First-principles data

formula	space group	system	theory	free-to-bound emission linewidth at 300 K (hole capture in charge state 0) [eV]
YF3	P63/m	Hf on Y's site	r2SCAN with HSE06 band edges	0.83